Simulation summary

A neutral vanadium vacancy in scheelite-type yttrium orthovanadate (24-site supercell) was studied in DFT (PBEsol), where its cell spin magnetic moment equals 5 Bohr magnetons and its highest spin magnetic moment among all atomic sites equals 0.928 Bohr magnetons.

Within DFT-LDA, In-site Al in NaCl-type indium arsenide (1 of 16 replaced) (remark: doubtful) is found to have a density of states N(E) averaged over approximately E_F ± 0.4 eV of 0.546 states/eV per atom.

Within DFT (PBEsol), orthorhombic Ca2La2Ag8Si7Ge (Imma, #74) (large pair separation) is found to have a density of states N(E) averaged over approximately E_F ± 0.4 eV of 0.278 states/eV per atom and a pair interaction energy (negative = attractive) of -0.001 eV.

Within HSE06 hybrid DFT, a (1 1 0)-oriented surface of cubic Tl2GeF6 (thallium hexafluorogermanate) (Fm-3m, #225) (9.0 Å slab) is found to have a conduction band minimum below the vacuum level of 2.6 eV.

Within DFT-LDA, monoclinic Ga3Al5P5As3 (Cm, #8) (remark: doubtful: it includes the strain energy of another functional's geometry) is found to have a formation energy of -0.5 eV per atom.

Within HSE06 hybrid DFT, cubic ScPtNiSn (F-43m, #216) is found to have a density of states N(E) averaged over approximately E_F ± 0.2 eV of 0.386 states/eV per atom and an average v_F of 6.329 10⁵ m/s.

Cu substituting for Zn in Pt5PdZn2 (Pbam) (1 in 8) was studied in DFT (PBEsol), where its substitutional energy equals 0.9 eV.

Within r2SCAN meta-GGA, triclinic AgAu5In4Sb4 (P-1, #2) is found to have an average bond length from Ag to its 7 closest atoms of 2.866 Å.

Within PET-MAD-S 1.6 (machine-learned potential), Pb5STe4 (C2/m) (remark: without LO-TO splitting) is found to have a highest phonon wavenumber at q = 0 (without LO–TO splitting) of 152 1/cm.

N-site Si (6-fold site) in orthorhombic CaTiN2 (Pmmn, #59) (1 of 16 replaced) was studied in HSE06 hybrid DFT (remark: doubtful: a hybrid seldom loses a moment, so this one has probably kept a false state from its start), where its theoretical max. energy gap near E_F equals 0.370 eV, its theoretical highest occupied to lowest unoccupied eigenvalue gap equals 0.000 eV, its cell spin magnetic moment equals 0.000 Bohr magnetons and its highest spin magnetic moment among all atomic sites equals 0.001 Bohr magnetons.

Within HSE06 hybrid DFT, orthorhombic Au2Al(0 1 0) (Cmc2_1, #36) (17.7 Å slab) is found to have a density of states N(E) averaged over approximately E_F ± 0.2 eV of 0.255 states/eV per atom.

Within r2SCAN meta-GGA, neutral B on the Co site in tetragonal MgScCo4B4 (P4/mmm, #123) (supercell size: 40 atoms, reference: pure elements) is found to have an E_f of 1.6 eV.